First-principles data

Formula  System  Theory  Remark  Log10 of the zero-point-corrected forward rate per second (at 125 °C)  Log10 of the zero-point-corrected forward rate per second (at 400 °C)  Log10 of the zero-point-corrected reverse rate per second (at 125 °C)  Log10 of the zero-point-corrected reverse rate per second (at 400 °C)
Si dangling bond with two C back-bonds and one N back-bond near the nitridated SiO2/4H-SiC(11-20) interface  0.6 Å into the 4H-SiC from interface 1, total charge +1, reaction: Si-H + H in a bond of the channel → bare Si + H2  HISS + transition-state theory with a kT/h prefactor  one path at one site in one model; the bonds that change differ from those named; the same calculation in HSE06 missed its lab check  2.5  7.0  -0.8  5.0
Si(001)/SiO₂ interface  Si dangling bond (backed by three Si, a centre of the Pb family) near the interface, 0.9 Å into the Si from interface 1, total charge +1, reaction: Si-H + H in a bond of the channel → bare Si + H2  HSE06 + transition-state theory with a kT/h prefactor  one path at one site in one model; the H2 is bound to the site; may include a change elsewhere in the stack; this method missed its lab check  -1.7  4.5  8.7  10.6